HSE06 gives an oxygen–hydrogen defect pair (O$_\text{i}$–H$_\text{i}$) in o-hafnium oxide in Pca2$_{1}$, No. 29 (charge 0, spin 1/2, about C1 symmetry, nucleus: Hf with 7 O at 2.09 to 2.21 Å, 3.6 Å from the atom with the most spin) (remark: this charge is never the stable one; the electron may be partly the host's own; the isotropic part lacks core polarization) a principal ¹⁷⁷Hf hyperfine value (smallest in size) of -9.60 MHz, a principal ¹⁷⁷Hf hyperfine value (middle in size) of -11.6 MHz and a principal ¹⁷⁷Hf hyperfine value (largest in size) of -12.2 MHz.